DFT results

revPBE predicts that MnInF4 (space group No. 215) has a calculated energy band gap of 0.59 eV.
rVV10 gives AlGaIn4P6 (space group No. 8) (uniaxial [100] strain of +3%) an electron effective mass m* of 0.08 m_0.
revPBE predicts that AlNb (space group No. 166) has a calculated energy band gap of 0.00 eV.
HSE06@PBE gives SnGe2SeTe2 (space group No. 156) (+0.75% equibiaxial strain in (0001)) a calculated energy band gap of 0.49 eV.
DFT-PBEsol predicts that ReVSr2O6 (space group No. 225) has a net magnetic moment μ of 0.02 Bohr magnetons per atom.
vdW-DF-cx predicts that B2NAs (space group No. 12) has a near-Fermi-level density of states (DOS, window half-width ≈ 0.2 eV) of 0.145 states/eV per atom.
PBE+D3 predicts that CdZnSi2O6 (space group No. 8) (+1.5% equibiaxial strain in (010)) (remark: doubtful) has an orientationally averaged effective hole mass (harmonic average) of 0.852 m_0.
PET-OMat-S (machine-learned potential) gives NbTaCN (space group No. 174) (uniaxial [0001] strain of -1%) an energy difference ΔE with respect to the unstrained lattice of 2.235 meV/atom and a longitudinal stress in uniaxial tension (+) or compression (−) of -5.753 GPa.
DFT-r2SCAN predicts that Mg2CdCaSe4 (space group Cm) (+1% biaxial strain in the (001) plane) has an energy difference ΔE with respect to the unstrained lattice of 0.857 meV/atom and a mean in-plane stress (negative in compression) of 0.508 GPa.
DFT-PBEsol predicts that ScAlYLaO6 (space group No. 146) has a V/N of 13.8 Å3/atom.
PET-MAD-S 1.6+D3(BJ) (machine-learned potential) gives Sr2Cl2BrI (space group No. 160) (+3.6% equibiaxial strain in (0001)) a V/N of 34.1 Å3/atom.
Stillinger-Weber (force field) predicts that Zn8S5Se3 (space group No. 156) (+2% biaxial strain in (0001), no Poisson relaxation) has an energy difference ΔE with respect to the unstrained lattice of 9.584 meV/atom and a mean in-plane stress (negative in compression) of 3.534 GPa.